According to r²SCAN with half a core hole, an O atom (neighbours Ga at 1.88 Å (which has 4 O), In at 2.04 Å (4 O), In at 2.19 Å (4 O); 3.09 Å from the defect) at an O vacancy (charge +2; the missing O was bonded to 1 In, 1 Ga and 1 Zn; nearest metals In at 2.4 Å, Zn at 2.5 Å, Ga at 3.0 Å, Ga at 3.4 Å and Zn at 3.8 Å) in amorphous InGaZnO4 of low density (4.75 g/cm³) (1 eV broadening, energy scale calibrated to ZnO's measured peak) (remark: not checked against measurements; a learned potential made the glass; includes a lasting rearrangement of the glass) has an O K-edge σ_abs at peak 1 of 2 of 1.05 Mb and an absolute height of the 2nd of 2 peaks in the oxygen K-edge absorption spectrum of 0.72 Mb.

According to r²SCAN+rVV10 on r²SCAN geometries, cleavage along the (100) plane of AlTi (space group P4/mmm) (Strukturbericht L10, cut through an interlayer gap of 1.99 Å, both terminating planes containing Ti and Al) (remark: not checked against measurements; r2SCAN probably overstates the clean faces' magnetism) has a relaxed W_sep (1×1 cell, total for the two surfaces) of 3.78 J/m², an unrelaxed work of separation (both surfaces combined) of 3.81 J/m² and a maximum traction under rigid separation (estimated at the r2SCAN peak-traction opening) of 23.2 GPa.

According to r2SCAN, F on an interstitial site of the Al-terminated θ-CuAl2(001) / Ta-terminated WC-type TaN(0001) coincidence interface (Γ = 1/1.08 atoms/nm², 3:15 interface supercell, twisted by 15°, TaN lattice strained 0.1% and -3.7%) (remark: not checked against measurements; an idealized interface, with no sites tried inside the TaN; the host has moments that may be an artifact; the conductor would break within itself first; the fracture surfaces are metastable) has a surface segregation energy of an interstitial solute from bulk CuAl2 onto the TaN fracture surface (< 0 when bound) of -1.93 eV.

At the HSE06 ΔSCF on r²SCAN+rVV10 geometries level, an S atom (in a molecule with no bond to the surface; bonded to 2 C) of intact adsorbed thiophene on OH-terminated amorphous HfO2 (6.7 OH nm⁻²) (coverage = 0.84/nm2) (remark: not checked against measurements; one small patch, and a learned potential made the glass) shows a core-level S 2p3/2 binding-energy shift (relative to S bonded to 2 C in gaseous thiophene) of -0.94 eV.

According to rev-vdW-DF2//r²SCAN+rVV10, Ti(OiPr)4 adsorbed on bare wurtzite ZnO(10-10) (coverage 0.54 per nm², intact) (remark: not checked against measurements) has an adsorption energy E_ads (negative = exothermic) of -3.00 eV.

According to PBE0-D3(BJ)//ωB97X-D3(BJ), gaseous NbCl5(NHMe2) (name: pentachloro(dimethylamine)niobium) (remark: not checked against measurements) has a vertical ionization potential of 10.10 eV, an adiabatic ionization potential (cation consists of loosely bound fragments) of 8.63 eV, a vertical electron affinity (VEA) of 2.49 eV, an adiabatic electron affinity EA_ad of 2.85 eV and an anion vertical electron detachment energy (VEDE) of 3.06 eV.

At the rev-vdW-DF2 level, an ordered monolayer of the thiol C18H38S (R-SH → RS* + H*, R = octadecyl, H* on a surface anion) on clean (100) facet of MgO (3.79 molecules per square nanometre, with 1 in the computational cell) (remark: this kind of calculation missed its lab check; such tilts were far too large; protons moved, so the layer isn't quite the equation's product) shows an angle between the chain axis and the surface normal of 49 °.

According to HSE06-D3(BJ)//r²SCAN+rVV10, the reaction CH3* + H* → CH4(g) (recombinative desorption) at a threefold atom at the trench's edge and the dimer atom that it bears (In-CH3 and As-H) on otherwise clean InAs(001) with the β2(2×4) reconstruction (2.96 nm² simulation cell) (remark: not checked against measurements) has an E_rxn to fully separated products of -0.24 eV, a ΔE_rxn (adsorbed products, before desorption) of -0.50 eV and an E_des of the gaseous product of 0.26 eV.

At the r2SCAN level, an In atom (with a share of the trapped electrons; neighbours O at 2.08, 2.25, 2.36 and 2.49 Å; nearest metal Zn at 2.76 Å; 1.8 Å from the defect) at an O vacancy with one H 4.4 Å away (charge -1; as H on metal; the missing O was bonded to 2 In and 2 Zn; the metals nearest to the vacant site are In at 1.8 Å, In at 2.0 Å, Zn at 2.2 Å, Zn at 3.2 Å and In at 3.5 Å) in amorphous In-Zn mixed oxide with a molar In-to-Zn ratio of 2:1 (remark: a learned potential made the glass; the structure isn't a minimum in HSE06; it may ionize in a larger cell; metals trap two of the electrons, and in HSE06 such forms are almost never as stable as charge +1) shows a number of s electrons gained within the atom's sphere on introducing the defect of 0.14.

According to BEEF-vdW on rev-vdW-DF2 geometries, an ordered monolayer of the carboxylic acid C12H24O2 (R-COOH → RCOO* + ½ H2, R = undecyl) on pristine (110) facet of Ta (3.72 molecules per square nanometre, with 2 in the computational cell) (remark: not checked against measurements) has a bare-surface work function Φ0 of 5.01 eV.

At the RPBE//r²SCAN+rVV10 level, the reaction 1/2 Br2(g) → Br(surface) on clean GaAs(110) surface after uptake of 11.8 Br atoms/nm² (in-plane supercell area: 1.35 nm2) (remark: r2SCAN+rVV10 missed its lab check on metals; a rebuilt layer, which a real surface needn't reach) shows a coverage-averaged reaction energy, 0 → this coverage of -0.97 eV and an average reaction energy from 8.9 per nm² to this coverage of -0.55 eV.

At the RPBE//r²SCAN+rVV10 level, the reaction HCl(g) → Cl(surface) + 1/2 H2(g) on rearranged, otherwise bare β-Si3N4(0001) slab with Cl adatoms at an areal density of 12.0 nm⁻² (in-plane supercell area: 1.50 nm2) (remark: not checked against measurements; a rebuilt layer, which a real surface needn't reach; its edge-sharing tetrahedra may be unusually reactive) shows a coverage-averaged reaction energy, 0 → this coverage of -0.29 eV.